Computed values

[rev-vdW-DF2] reaction N2H4* + F* → NH2NH* + HF* on Mo(321) precovered with 10.8 F per nm², lateral cell area: 1.11 nm² (remark: this method missed its lab check on clean surfaces' barriers): reverse activation barrier from the separately adsorbed products = 0.56 eV
[r2SCAN+rVV10 on rev-vdW-DF2 geometries] bare rutile TiO2(110), ordered monolayer of the carboxylic acid C12H25NO2 (R-COOH → RCOO* + H*, R = 11-aminoundecyl, H* on a surface anion), 2.61 molecules per nm², 1 per cell (remark: this kind of calculation missed its lab check; sensitive to the slab's thickness; such changes were mostly too negative): change in work function on coating (the step in the vacuum level, with no band bending) = -2.03 eV
[rev-vdW-DF2//r2SCAN+rVV10] initially bare Si0.5Ge0.5(100), with buckled dimers (p(2×2)), after adsorbing 9.8 O per nm², removal of one surface atom as GeO(g), 1.23 nm² cell (remark: not checked against measurements; a rebuilt layer, which a real surface needn't reach; an upper bound; one random arrangement of the alloy): removal energy (at the easiest site found, with any ligands taken from the surface) = 5.17 eV
[ωB97M-V//ωB97X-D3(BJ)] gas-phase abstraction Ru(dmbd)(CO)3 + O → Ru(CH3C(CH2)C(CH2)CH2)(CO)3 + OH, dmbd: 2,3-dimethylbutadiene: Eckart tunneling factor at the highest transition state (100 °C) = 1, Eckart tunneling factor at the highest transition state (200 °C) = 1, Eckart tunneling factor at the highest transition state (300 °C) = 1, Eckart tunneling factor at the highest transition state (400 °C) = 1
[HSE06 ΔSCF on r2SCAN+rVV10 geometries] a-Si3N4 with 4.3 NH2/nm² and 4.3 NH/nm², C atom (bonded to 3 H and N; C-N 1.46 Å) of intact adsorbed Hf(NMe2)4, surface coverage 0.86 nm⁻² (remark: not checked against measurements; one small patch, and a learned potential made the glass; the surface is metastable, as it has a lower form; a bond of the surface opens): core-level C 1s binding-energy shift (relative to C bonded to 3 H and N in gaseous Hf(NMe2)4, a mean over 8 such atoms) = -1.67 eV
[HSE06 on r2SCAN geometries] In-Ga-O in the amorphous phase (In:Ga at. ratio 1:2), O atom (bonded to 1 In and 2 Ga at 1.87 to 2.05 Å), no defects, quench #5 (remark: such values missed their lab check; a learned potential made the glass): quadrupole coupling C_Q of ¹⁷O = 4.27 MHz
[r2SCAN-D4//ωB97X-D3(BJ)] gas-phase abstraction Ti(CH3CH(CH3)O)4 + H → Ti(CH3CH(CH3)O)3(CH3C(CH3)O) + H2 (remark: the same calculation in ωB97M-V missed its lab check on activation energies): activation enthalpy at 298 K (from separated reactants, doublet path) = -22.8 kJ/mol
[HSE06-D3(BJ)//r2SCAN+rVV10 with a CCSD(T) cluster correction] hydrogen-terminated silicon (110) with one Si-H bond per top-layer atom, etch step Cl2(g) → Cl (on the site's neighbour Si) + Cl (on the site's own Si), with the surface's Si-Si parted (the first reaction of Cl2 near the Si-Si back bond of (*Si)(*SiH)2SiH), 1.25 nm² slab model (remark: not checked against measurements): adsorption energy before reaction (negative if bound) = -0.15 eV, reaction energy (from the separated reactants to the product) = -2.60 eV
[CCSD(T)//ωB97X-D3(BJ)] Ni(CH2CHCH2)2 + HI → Ni(CH2CHCH2)I + CH3CHCH2 (gas-phase protonolysis) (remark: the same calculation in ωB97M-V missed its lab check on activation energies; a large T1 diagnostic; its basis overbinds saddles with such heavy atoms, so the barrier is probably too low): activation enthalpy at 298 K (from separated reactants, singlet path) = -5.3 kJ/mol
[RPBE + harmonic transition-state theory on rescaled rev-vdW-DF2 geometries and vibrations] hydrogen in-diffusion at the stepped Rh(211) surface, depth window 0–2.15 Å → 2.15–4.3 Å for the most weakly bound of 9.9 H nm⁻² (7/cell), between the most stable sites of each window, other adatoms on the surface, no tunneling (remark: not checked against measurements): log10 of the rate constant in s⁻¹ (200 °C) = 7.5, log10 of the rate constant in s⁻¹ (300 °C) = 8.4, log10 of the rate constant in s⁻¹ (400 °C) = 9.1
[HISS] sapphire (Al2O3), Cu-for-Al substitution, net magnetization 1 μB (q = +1), 2 μB (q = 0): mass-weighted displacement ΔQ between the charge states (+1/0) = 1.13 amu^½ Å, largest displacement of an atom between the charge states (+1/0) = 0.09 Å
[TASK on r2SCAN+rVV10 geometries] a shorted capacitor of wurtzite Al0.67Sc0.33N (0001) on Ti-ended TiN(111) and under W(110), 8 cation planes thick, ordered alloy with zigzag chains of the rarer cation, rock-salt TiN and bcc W strained to fit the film, abrupt single-domain model, polarized away from the top interface (remark: the same calculation in HSE06 missed its lab check; the bottom electrode is strained by up to 5.6%): electron barrier (interface that the polarization points away from) = 1.38 eV, electron barrier (interface that the polarization points toward) = 2.17 eV, hole barrier (interface that the polarization points away from) = 2.65 eV, hole barrier (interface that the polarization points toward) = 1.86 eV